Calculated properties

GaZn₂Mg₂ (Immm) | DFT (r2SCAN) | Zn NQCC (absolute value): 7.73 MHz | highest ν_NQR(Zn): 2.31 MHz | main component V_zz of the EFG tensor at Ga: 8.37 ×10²¹ V/m² | EFG asymmetry parameter η at the Ga site: 0.55 | Ga NQCC (absolute value): 34.6 MHz | highest ν_NQR(Ga): 18.2 MHz